DFT results

MgMnF5 (magnesium manganese fluoride) (P-1); HSE; calculated bandgap: 3.72 eV
Bi3Ge6MoO18 (P3); r²SCAN; calculated bandgap: 1.88 eV
orthorhombic calcium tin oxide, start: r²SCAN; GW (G0W0@r2SCAN); calculated bandgap: 4.78 eV [lab value: optical gap 4.44 eV (perovskite)]
LiV(PO4)F (lithium vanadium fluorophosphate) (P-1); HSE; calculated bandgap: 3.10 eV
Li14ZnNb14O42 (R3), no spin; r²SCAN; calculated bandgap: 1.36 eV
Tl3DySe3 (thallium dysprosium selenide) (P21/m); HSE (remark: 4f levels left out); calculated bandgap: 1.43 eV
WS7F48 (Im-3m); HSE; calculated bandgap: 6.81 eV
NbS (niobium monosulfide) (P-6m2); GGA-PBEsol; calculated bandgap: 0.00 eV
Ge2Na4Te5 (P-1); r2SCAN+rVV10; calculated bandgap: 1.29 eV
K2AuP (Cmcm); HSE; calculated bandgap: 1.49 eV
CuMo2O7 (copper molybdenum oxide) (P2/c); HSE; calculated bandgap: 3.66 eV
FeSe (iron(II) selenide) (I4/mmm); r2SCAN+rVV10; calculated bandgap: 0.65 eV
KZnP (potassium zinc phosphide) (P63/mmc); HSE; calculated bandgap: 1.68 eV
LiGeSbTe3 (P1); r2SCANh; calculated bandgap: 0.82 eV
Cd2O5Se (C2/c); r²SCAN; calculated bandgap: 0.64 eV
Ca3Rh2P2 (calcium rhodium phosphide) (Pbcm); r²SCAN; calculated bandgap: 0.00 eV
InV3O9 (indium vanadium oxide) (P21/m); HSE; calculated bandgap: 2.02 eV
Ge2N6Sr5 (C2/c); r²SCAN; calculated bandgap: 1.86 eV
Ta2Pd3Se8 (tantalum palladium selenide) (Pbam); HSE; calculated bandgap: 1.15 eV
ordered CdTe0.5Se0.25S0.25 (I-4); HSE; calculated bandgap: 1.54 eV
Fe2Mo3O12 (ferric molybdate) (Pbcn); r2SCAN+U; calculated bandgap: 2.95 eV
RhAl15Bi8As8 (rhodium aluminum bismuth arsenide) (C2); HSE; calculated bandgap: 0.46 eV
AgCuZnSiTe4 (I-4); an optimally tuned hybrid with spin-orbit coupling; calculated bandgap: 1.68 eV
orthorhombic indium tungstate; HSE; calculated bandgap: 6.15 eV